{"formula": "cubic Pt7Zn", "sg": "Fm-3m", "case": "neutral V(Pt)", "xc": "r²SCAN with the RPA's correction", "RPA-corrected platinum vacancy formation energy [eV]": 1.30}
{"formula": "tetragonal TaPt5Al", "sg": "P4/mmm", "case": "neutral V(Pt)", "xc": "r²SCAN with the RPA's correction", "RPA-corrected platinum vacancy formation energy [eV]": 1.92}